Simulation summary

amorphous SiO₂ film surface with an areal OH density of 4.1/nm², reaction O-H* + Zr(NMe2)4 → O-Zr(NMe2)3* + HNMe2 (Zr(NMe2)4 = tetrakis(dimethylamido)zirconium) at a full inhibitor layer of (dimethylamino)trimethylsilane (bound by SiMe3(NMe2) + H* → SiC3H9* + C2H7N; 2.8 per nm²), A = 1.45 nm² per cell
functional: HSE06-D3(BJ)//r2SCAN+rVV10
remark: not checked against measurements; one patch of a glass that a learned potential made; the slab has a lower form
transition-state energy relative to the separated reactants: 0.91 eV
activation barrier from the adsorbed state: 1.68 eV
E(adsorbed products) − E(separated reactants): 0.17 eV
E(separated products) − E(separated reactants): 0.24 eV